Simulation summary

Calculations on tetragonal Lu2SnTe (lutetium tin telluride) in I-42d with WC (remark: doubtful: it includes the strain energy of another functional's geometry) yield a formation energy of -0.3 eV/atom.
With MACE-MPA-0+D3(BJ) (machine-learned potential), we obtain for tetragonal Mg3Sn2ZnO6 (magnesium tin zinc oxide) in P4mm a formation energy of -1.9 eV/atom.
Calculations on PbCdSn2Se4 in Cccm with DFT (LDA) (remark: doubtful: it includes the strain energy of another functional's geometry) yield a formation energy of -0.5 eV/atom.
With DFT-HSE06, we obtain for rhombohedral Pd3WSe5 (palladium tungsten selenide) in R3 (remark: doubtful: it includes the strain energy of another functional's geometry) a formation energy of 0.0 eV/atom.
Calculations on Hg3Zn2STe4 in R3m with MS1 (remark: doubtful: it includes the strain energy of another functional's geometry) yield a formation energy of -0.3 eV/atom.
With DFT-r2SCAN, we obtain for rhombohedral MgHg2Zn2Te5 (magnesium mercury zinc telluride) in R3m (ordered R3m structure with 29% unlike-atom pairs) a formation energy of -0.5 eV/atom.
With BEEF-vdW, we obtain for Sr3Y4O9 in R3 (remark: doubtful: it includes the strain energy of another functional's geometry) a formation energy of -3.3 eV/atom.
With DFT-HSE06, we obtain for Ta4Mo3Ir in Pmmm a formation energy of -0.4 eV/atom.
With SevenNet-l3i5 (machine-learned potential), we obtain for hexagonal UCuGa intermetallic in P-62m (remark: doubtful: it relaxed to a cell whose proportions differ from the given one's by over 8%) a formation energy of 0.0 eV/atom.
With DFT-r2SCAN, we obtain for tetragonal Ag5Cu4 intermetallic in I4/mmm a formation energy of 0.0 eV/atom.
Calculations on cubic Ba3ScO (barium scandium oxide) in Pm-3m with DFT (LDA) yield a formation energy of -0.9 eV/atom.
With DFT (LDA), we obtain for trigonal LuScH2ClI3 in P3m1 (remark: doubtful: it includes the strain energy of another functional's geometry) a formation energy of -1.5 eV/atom.